First-principles data

Q: What does r²SCAN+rVV10 give for YMg(111) on β-MoTe2(001)?
A: The work of separation is 1.40 J/m², the shortest distance across is 2.83 Å and the contact potential is -1.94 eV.